Simulation summary

VRu₄Ga₃ (space group I4/mmm, No. 139), Mössbauer hyperfine parameters of 99Ru
functional: DFT (r2SCAN)
Ru isomer shift δ (vs. Ru metal): -0.45 mm/s
signed quadrupole coupling constant (QCC) of Ru: 0.05 mm/s
V_zz(Ru): 0.67 ×10²¹ V/m²
η of the EFG at Ru: 0.34